First-principles data

PBEsol, with the gap widened to HSE06's gives AlSb (space group F-43m) (carriers: electrons) an electronic dielectric constant with a scissor shift to the HSE06 band gap of 10.6 and a total (electronic + ionic) dielectric constant with the gap shifted to that of HSE06 of 11.9.
PBEsol, with the gap widened to HSE06's predicts that trigonal TmZr2Pt2AgSn3 (space group P3m1) (carriers: holes) (remark: 4f levels left out) has an electronic dielectric constant with a scissor shift to the HSE06 band gap of 17.9 and a total (electronic + ionic) dielectric constant with the gap shifted to that of HSE06 of 21.2.
PBEsol, with the gap widened to HSE06's predicts that hexagonal WSeS (space group P63mc) (carriers: holes) has an electronic dielectric constant with a scissor shift to the HSE06 band gap of 11.5 and a total (electronic + ionic) dielectric constant with the gap shifted to that of HSE06 of 11.7.
PBEsol, with the gap widened to HSE06's predicts that sphalerite ZnTe (carriers: holes) has an electronic dielectric constant with a scissor shift to the HSE06 band gap of 7.5 and a total (electronic + ionic) dielectric constant with the gap shifted to that of HSE06 of 10.0.
PBEsol, with the gap widened to HSE06's predicts that chalcopyrite ZnSiN2 (carriers: holes) has an electronic dielectric constant with a scissor shift to the HSE06 band gap of 4.7 and a total (electronic + ionic) dielectric constant with the gap shifted to that of HSE06 of 9.2.
PBEsol, with the gap widened to HSE06's gives cubic RbAu (space group Pm-3m) (carriers: holes) an electronic dielectric constant with a scissor shift to the HSE06 band gap of 5.4 and a total (electronic + ionic) dielectric constant with the gap shifted to that of HSE06 of 9.4.
PBEsol, with the gap widened to HSE06's gives InAl2Sb3 (space group Cmc21) an electronic dielectric constant with a scissor shift to the HSE06 band gap of 10.9 and a total (electronic + ionic) dielectric constant with the gap shifted to that of HSE06 of 12.4.
PBEsol, with the gap widened to HSE06's predicts that chalcopyrite CuAlTe2 (carriers: holes) has an electronic dielectric constant with a scissor shift to the HSE06 band gap of 8.0 and a total (electronic + ionic) dielectric constant with the gap shifted to that of HSE06 of 9.6.